crystal	system	functional	nearest-neighbor Cl-Si distance (charge state +1) [Å]	off-center distance of the Cl dopant, charge state +1 [Å]	nearest-neighbor Cl-Zr distance (charge state -1) [Å]	off-center distance of the Cl dopant, charge state -1 [Å]
zircon-type ZrSiO₄	substitutional Cl on the O site	HSE06	2.05	0.32	2.39	0.24